Q: What does r²SCAN+rVV10 give for Bi2S3Sb2Se2Te [Pm, No. 6]?
A: The hole mass (harmonic mean over directions) is 0.518 m_e.

Q: What does revTPSS give for a freestanding sheet of 3R-tungsten disulfide [R3m, No. 160] (3-layer)?
A: The hole mass (harmonic mean over directions) is 0.767 m_e.

Task: estimate the LDA result for Mg5Zn3Se6Te2 [P1] (remark: doubtful).
Answer: hole mass (harmonic mean over directions) 0.391 m_e

Q: What does optB88-vdW give for a sheet of WMoSe4 [Pmma] (1 layer)?
A: The hole mass (harmonic mean over directions) is 0.563 m_e.

Q: What does LDA give for CdMgSSe [Cm, No. 8]?
A: The hole mass (harmonic mean over directions) is 0.373 m_e and the energy of mixing from MgCdS2 and MgCdSe2 in the P3m1 structure is 6.093 meV/atom.

Task: estimate the r²SCAN+D3(BJ) result for Al4AsPSb2 [P-42m].
Answer: hole mass (harmonic mean over directions) 0.247 m_e and energy of mixing from Al2AsSb and Al2PSb in the P-4m2 structure 1.027 meV/atom

Task: estimate the PBEsol result for Hf3La4O12 [R-3, No. 148].
Answer: hole mass (harmonic mean over directions) 1.091 m_e

Q: What does LDA give for Bi4S3Te3 [Cm, No. 8]?
A: The hole mass (harmonic mean over directions) is 0.426 m_e.

Task: estimate the PBE+D3(BJ) result for SSeSn [Cm, No. 8].
Answer: hole mass (harmonic mean over directions) 0.424 m_e

Q: What does WC give for LiNaTe4Zn3 [P-43m, No. 215]?
A: The hole mass (harmonic mean over directions) is 0.242 m_e.

Task: estimate the PBE result for ZnSnO3 [C2/m] (remark: doubtful).
Answer: hole mass (harmonic mean over directions) 1.660 m_e

Task: estimate the PBEsol result for Al3AsSb2 [Imm2, No. 44].
Answer: hole mass (harmonic mean over directions) 0.196 m_e

Q: What does r2SCAN give for Al3BInP5 [Cm, No. 8]?
A: The hole mass (harmonic mean over directions) is 0.336 m_e.

Task: estimate the PBEsol result for Cd2MgS4Zn [I-4, No. 82].
Answer: hole mass (harmonic mean over directions) 0.401 m_e

Task: estimate the PBEsol result for a freestanding sheet of MoSeTe [P-3m1, No. 164] (4-layer).
Answer: hole mass (harmonic mean over directions) 0.770 m_e

Q: What does PBE give for H4LiNa3 [Pm-3m, No. 221]?
A: The hole mass (harmonic mean over directions) is 1.031 m_e, the shear modulus (Hill average) is 21.79 GPa, the Young's modulus (Hill average) is 50.65 GPa, the highest zone-centre vibration of the computed cell is 903.0 cm⁻¹, the Poisson's ratio (Hill average) is 0.163 and the longitudinal speed of sound in a polycrystal is 6.474 km/s.